{"formula": "ordered Ga0.5Al0.5Sb", "sg": "#115", "case": "silicon incorporated on the gallium sublattice (Si_Ga), ordered alloy", "xc": "DD-RSH-CAM", "dNN(Si–Sb) at q = +1 [Å]": 2.60, "silicon displacement from the lattice site in the +1 charge state [Å]": 0.01}